Calculated properties

| Formula | Space group | System | Method | Remark | Result |
|---|---|---|---|---|---|
| isolated slab with 6 metal-atom layers built from bulk P42/nmc HfO<sub>2</sub> in the (110) orientation | - | indices based on a 3.6 × 3.6 × 5.2 Å unit cell, Cl substituted for 1 O per 26 Å² on each face, 2 Cl per O removed | HSE06 on r2SCAN+rVV10 geometries | not checked against measurements; the film left that phase as it relaxed, and what it became depends on the search; the bare film was held to its symmetry | reaction energy relative to the bare film per O replaced by 2 Cl, consuming HCl and releasing H<sub>2</sub>O (negative if favorable) -2.048 eV |
| the gas-phase reaction SCl2 → SCl + Cl | - | - | a collision-limit estimate on PBE0-D3(BJ) | not checked against measurements | upper limit of log10 k∞ (k∞ in s⁻¹) at 200 °C -12.1; upper limit of log10 k∞ (k∞ in s⁻¹) at 300 °C -7.1; upper limit of log10 k∞ (k∞ in s⁻¹) at 400 °C -3.7 |
| metal-ferroelectric-metal stack of (001)-oriented P4mm PbTiO<sub>3</sub> and Pt(001) electrodes at zero bias | - | 17 cation planes thick, ending in TiO2, fcc Pt strained to fit the film, abrupt single-domain model, with Nb in place of all the outermost cations at its top interface, at the bottom electrode | PBEsol with a finer k-mesh on r2SCAN+rVV10 geometries | the same calculation in r2SCAN+rVV10 missed its lab check; a band edge may be pinned at the Fermi level; includes any change in the interface's bonding | change in electron Schottky barrier height on polarization reversal (P away from minus toward the electrode) 0.38 eV |
| amorphous mixed oxide of indium, gallium and zinc in the atomic proportions 5:1:6 | - | O atom (bonded to 2 In and 2 Zn; 3.27 Å from the defect) at interstitial H (charge -1; as a hydroxyl; nearest metals In at 2.5 Å, In at 2.6 Å, Zn at 2.6 Å, Zn at 2.7 Å and In at 2.9 Å) | r2SCAN | not checked against measurements; a learned potential made the glass; it may ionize in a larger cell; metals trap two of the electrons, and in HSE06 such forms are almost never as stable as charge +1; includes a lasting rearrangement of the glass; without the cell's charged background, about 0.2 eV higher per unit of positive charge; with the core hole its sign may differ | O 1s binding energy shift in the initial-state approximation, relative to the O mean in the pristine film -0.39 eV; O 1s binding energy shift in the initial-state approximation, relative to the same atom without the defect -0.25 eV |
| bare Ru(0001) | - | reaction RuCpEt(CO)2 → Ru(C5H5)Et(CO)* + CO* (RuCpEt(CO)2 = dicarbonyl(cyclopentadienyl)(ethyl)ruthenium) at a full inhibitor layer of butanethiol (bound by BuSH → C4H9S* + ½ H2; 5.7 per nm²), less one molecule per cell,, 1.57 nm² cell | r2SCAN+rVV10 | not checked against measurements; the inhibitors move aside, over an unknown barrier; the top may be a constrained point on the way into the layer | E<sub>TS</sub> relative to the separated reactants 0.79 eV; E<sub>TS</sub>(inhibited) − E<sub>TS</sub>(uninhibited), each at its best site 3.96 eV |
| diamond cubic elemental silicon | - | (V<sub>Si</sub>–Li<sub>i</sub>) defect complex, defect charge +1, total spin 1, approximate point group Cs | HSE06 | such values missed their lab check; not corrected for spin contamination; values under 150 MHz may be the supercell's | spin-spin contribution to the zero-field splitting D 1670 MHz; magnitude of the spin-spin contribution to the fine-structure parameter E 34 MHz |
| Mg + Tc system (two neutral atoms in free space) | - | best candidate found for the electronic ground state | scalar-relativistic r2SCAN | - | ΔE from the lowest to the next-lowest electronic configuration found at R = 1 Å 0.87 eV; ΔE from the lowest to the next-lowest electronic configuration found at R = 1.1 Å 0.49 eV; ΔE from the lowest to the next-lowest electronic configuration found at R = 1.3 Å 0.62 eV; ΔE from the lowest to the next-lowest electronic configuration found at R = 1.4 Å 0.18 eV; ΔE from the lowest to the next-lowest electronic configuration found at R = 1.8 Å 0.90 eV; ΔE from the lowest to the next-lowest electronic configuration found at R = 2 Å 0.59 eV |
| alpha-quartz silicon(IV) oxide | P3<sub>2</sub>21 | Br<sub>O</sub> center, N↑ − N↓ equivalent to 0 μB at q = +1 and 1 μB at q = 0 | r2SCAN | this method missed its lab check | E(0/+1) - E<sub>VBM</sub> 4.57 eV; E<sub>CBM</sub> - E(0/+1) 2.04 eV |